Relaxed structures from a DFT study of gaseous CrO2H(NMe2); name: (dimethylamido)hydridodioxochromium

They can include metastable forms and fragments. An ion may have rearranged or come apart. Learned potentials proposed many of the starting structures.

The neutral form of Cr(O)2H(NMe2) (2 C, 1 Cr, 7 H, 1 N and 2 O atoms, singlet), relaxed in ωB97X-D3(BJ):
13
pbc="F F F"
Cr -1.096 0.766 1.016
O -0.46 1.701 2.079
O -2.289 -0.115 1.476
H -1.764 1.766 0.029
C 1.434 0.402 -0.197
N 0.056 -0.045 -0.036
C -0.258 -1.267 -0.764
H 1.63 0.631 -1.258
H 2.128 -0.394 0.123
H 1.616 1.302 0.403
H -1.296 -1.568 -0.576
H -0.123 -1.101 -1.847
H 0.42 -2.079 -0.45

The cation of Cr(O)2H(NMe2) (2 C, 1 Cr, 7 H, 1 N and 2 O atoms, charge +1, doublet), relaxed in ωB97X-D3(BJ):
13
pbc="F F F"
Cr -0.867 0.617 1.28
O -0.352 2.226 1.605
O -1.918 -0.264 1.931
H -0.541 2.959 2.208
C 1.047 0.43 -0.886
N 0.005 -0.261 -0.148
C -0.287 -1.612 -0.586
H 0.764 0.473 -1.953
H 1.984 -0.149 -0.81
H 1.201 1.444 -0.497
H -1.077 -2.063 0.025
H -0.594 -1.584 -1.646
H 0.636 -2.216 -0.523

The anion of Cr(O)2H(NMe2) (2 C, 1 Cr, 7 H, 1 N and 2 O atoms, charge -1, doublet), relaxed in ωB97X-D3(BJ):
13
pbc="F F F"
Cr -1.158 0.885 0.931
O -2.083 1.469 -0.224
O -0.581 1.801 2.098
H -2.028 -0.25 1.644
C 1.434 0.42 -0.195
N 0.205 -0.214 0.217
C -0.2 -1.251 -0.697
H 1.364 0.909 -1.196
H 2.265 -0.318 -0.259
H 1.724 1.192 0.535
H -1.141 -1.712 -0.359
H -0.368 -0.875 -1.733
H 0.567 -2.056 -0.762

The neutral form of Cr(O)H(NMe2) (2 C, 1 Cr, 7 H, 1 N and 1 O atoms, triplet), relaxed in ωB97X-D3(BJ):
12
pbc="F F F"
Cr -1.8 0.124 -0.367
O -2.959 -0.846 -0.043
H -2.348 1.629 -0.613
C 0.854 0.877 -0.608
N -0.044 -0.091 0.003
C 0.622 -1.081 0.823
H 1.574 0.38 -1.269
H 0.291 1.605 -1.203
H 1.409 1.433 0.157
H 1.338 -1.662 0.228
H -0.109 -1.768 1.252
H 1.173 -0.6 1.641

The cation of Cr(O)H(NMe2) (2 C, 1 Cr, 7 H, 1 N and 1 O atoms, charge +1, doublet), relaxed in ωB97X-D3(BJ):
12
pbc="F F F"
Cr -0.048 -1.744 0.822
O -0.608 -1.767 2.227
H 1.505 -1.981 0.89
C 0.637 0.071 -1.261
N -0.141 -0.12 -0.049
C -0.837 1.056 0.439
H -0.007 0.49 -2.04
H 1.447 0.78 -1.059
H 1.074 -0.87 -1.602
H -1.56 1.375 -0.32
H -0.114 1.867 0.577
H -1.348 0.843 1.375

The anion of Cr(O)H(NMe2) (2 C, 1 Cr, 7 H, 1 N and 1 O atoms, charge -1, quartet), relaxed in ωB97X-D3(BJ):
12
pbc="F F F"
Cr 0.029 -1.649 1.024
O 1.441 -2.18 1.644
H -1.381 -2.495 1.493
C 0.304 0.045 -1.398
N -0.154 -0.054 -0.04
C -0.341 1.249 0.537
H -0.414 0.593 -2.041
H 1.272 0.578 -1.488
H 0.44 -0.95 -1.833
H -1.085 1.849 -0.024
H 0.591 1.849 0.558
H -0.699 1.165 1.568

The neutral form of CrO2(NMe2) (2 C, 1 Cr, 6 H, 1 N and 2 O atoms, doublet), relaxed in ωB97X-D3(BJ):
12
pbc="F F F"
Cr -1.827 -0.305 0.158
O -2.684 -0.498 -1.14
O -2.472 -0.346 1.585
C 0.631 0.05 -1.271
N -0.066 -0.015 0.005
C 0.816 0.188 1.147
H -0.066 -0.109 -2.093
H 1.108 1.029 -1.389
H 1.412 -0.718 -1.31
H 1.296 1.171 1.079
H 0.251 0.13 2.076
H 1.6 -0.577 1.154

The cation of CrO2(NMe2) (2 C, 1 Cr, 6 H, 1 N and 2 O atoms, charge +1, singlet), relaxed in ωB97X-D3(BJ):
12
pbc="F F F"
Cr -1.844 -0.632 0.17
O -2.541 -0.107 -1.099
O -2.35 -0.049 1.5
C 0.589 0.027 -1.277
N -0.025 -0.191 0.018
C 0.81 0.103 1.164
H 0.048 -0.493 -2.065
H 0.548 1.107 -1.479
H 1.638 -0.276 -1.25
H 1.317 1.06 1.004
H 0.226 0.123 2.081
H 1.584 -0.673 1.232

The anion of CrO2(NMe2) (2 C, 1 Cr, 6 H, 1 N and 2 O atoms, charge -1, triplet), relaxed in ωB97X-D3(BJ):
12
pbc="F F F"
Cr -1.944 -0.337 0.151
O -2.802 -0.123 -1.201
O -2.441 -0.803 1.616
C 0.668 -0.008 -1.24
N -0.053 0.021 -0.001
C 0.802 0.271 1.123
H -0.017 -0.175 -2.075
H 1.206 0.942 -1.433
H 1.437 -0.808 -1.265
H 1.317 1.251 1.052
H 0.225 0.261 2.051
H 1.602 -0.491 1.22
